| crystal | symmetry | system | method | remark | result |
|---|---|---|---|---|---|
| GaSe (gallium monoselenide) | - | free-standing 2D crystal, ε_biax = -1% in plane | DFT-LDA | - | E_strained − E_unstrained 1.918 meV per atom; mean in-plane 2D stress (positive = tensile) -1.047 N/m |
| WGe2 (tungsten digermanide) | I4/mmm | +0.75% uniaxial strain parallel to [001] | MACE-MPA-0 (machine-learned potential) | - | E_strained − E_unstrained 0.796 meV per atom; tension-positive uniaxial stress 2.170 GPa |
| SiGe2N4 | P21/m | +1% isotropic strain within the (001) plane | DFT-LDA | - | E_strained − E_unstrained 2.796 meV per atom; average in-plane normal stress (+ tensile, − compressive) 3.939 GPa |
| LaMnSi2 | Cmcm | -1% biaxial strain in the (010) plane | MACE-MPA-0 (machine-learned potential) | - | E_strained − E_unstrained 1.882 meV per atom; average in-plane normal stress (+ tensile, − compressive) -1.605 GPa |
| HfZrS2Se2 | - | sheet, +3% biaxial strain in its plane | DFT (PBEsol) | - | E_strained − E_unstrained 18.98 meV per atom; mean in-plane 2D stress (positive = tensile) 2.441 N/m |
| Hf2Zr2AuCu | C2/m | -1.5% isotropic strain within the (010) plane | PET-OMat-S (machine-learned potential) | - | E_strained − E_unstrained 5.036 meV per atom; average in-plane normal stress (+ tensile, − compressive) -2.689 GPa |
| GaAlNP | Pmm2 | under biaxial strain of +2% in the (001) plane, other dimensions fixed | r²SCAN+D3(BJ) | - | E_strained − E_unstrained 10.55 meV per atom; average in-plane normal stress (+ tensile, − compressive) 5.518 GPa |
| HgZn2Sn3P6 | P-4m2 | +2% biaxial strain in the (110) plane | PW91 | - | E_strained − E_unstrained 5.163 meV per atom; average in-plane normal stress (+ tensile, − compressive) 1.685 GPa |
| HfNb4C2N3 | R3m | +1.6% isotropic strain within the (0001) plane | PET-OMat-S (machine-learned potential) | - | E_strained − E_unstrained 6.579 meV per atom; average in-plane normal stress (+ tensile, − compressive) 5.954 GPa |
| Ni4AgCuSn2 | R-3m | +0.8% isotropic strain within the (0001) plane | PET-OMat-S (machine-learned potential) | - | E_strained − E_unstrained 1.482 meV per atom; average in-plane normal stress (+ tensile, − compressive) 2.096 GPa |
| CdZnS2 | P3m1 | under biaxial strain of +4.5% in the (11-20) plane, other dimensions fixed | MACE-MPA-0+D3(BJ) (machine-learned potential) | - | E_strained − E_unstrained 38.37 meV per atom; average in-plane normal stress (+ tensile, − compressive) 5.503 GPa |
| W2SSe3 | - | free-standing 2D crystal, uniaxially strained in-plane by +3%, normal to a shortest lattice vector | PET-OMat-S (machine-learned potential) | - | E_strained − E_unstrained 9.309 meV per atom; uniaxial stress (tension positive) 3.145 N/m |
| BaSrRu2O6 | Imm2 | uniaxially strained by +3% along [010], zero transverse strain | SevenNet-0 (machine-learned potential) | - | E_strained − E_unstrained 6.808 meV per atom; tension-positive uniaxial stress 5.347 GPa |
| wurtzite magnesium monoxide | - | +3% isotropic strain within the (11-20) plane | vdW-DF | - | E_strained − E_unstrained 12.39 meV per atom; average in-plane normal stress (+ tensile, − compressive) 5.338 GPa |
| rock-salt LaP | Fm-3m | +2.4% biaxial strain in the (001) plane, other dimensions held | DFT (PBEsol) | - | E_strained − E_unstrained 17.71 meV per atom; average in-plane normal stress (+ tensile, − compressive) 4.284 GPa |
| HfZr2TiO8 | Pm | +1% uniaxial strain along [001] | PET-MAD-S 1.6 (machine-learned potential) | - | E_strained − E_unstrained -0.159 meV per atom; tension-positive uniaxial stress 0.142 GPa |
| InAlPAs | R3m | +2% biaxial strain in the (0001) plane | PET-OMAD-S+D3(BJ) (machine-learned potential) | - | E_strained − E_unstrained 8.209 meV per atom; average in-plane normal stress (+ tensile, − compressive) 2.678 GPa |
| WMoTe4 | P-3m1 | +1.6% isotropic strain within the (0001) plane | rev-vdW-DF2 | doubtful | E_strained − E_unstrained 5.852 meV per atom |
| NbP | I41md | +1% biaxial strain in the (001) plane, other dimensions held | r2SCAN meta-GGA | - | E_strained − E_unstrained 4.870 meV per atom; average in-plane normal stress (+ tensile, − compressive) 4.762 GPa |
| InGaAl2O6 | R3 | uniaxially strained by +2% along [0001], zero transverse strain | PET-OMAD-S (machine-learned potential) | - | E_strained − E_unstrained 3.945 meV per atom; tension-positive uniaxial stress 6.308 GPa |
| CdZnSe2 | P3m1 | under +4.5% shear between [1-100] and [0001] | DFT (PBEsol) | - | E_strained − E_unstrained 2.686 meV per atom; shear stress 0.752 GPa |
| BaSrZr2O6 | Amm2 | +2.4% uniaxial strain along [001] | rigid-ion Morse (force field) | doubtful | E_strained − E_unstrained 5.846 meV per atom; tension-positive uniaxial stress 5.359 GPa |
| ScAlN2 | P3m1 | -3.6% uniaxial strain parallel to [11-20] | DFT (PBEsol) | - | E_strained − E_unstrained 9.366 meV per atom; tension-positive uniaxial stress -7.022 GPa |
| PbO | - | sheet, +3% biaxial strain in its plane | DFT (PBEsol) | - | E_strained − E_unstrained 11.64 meV per atom; mean in-plane 2D stress (positive = tensile) 1.464 N/m |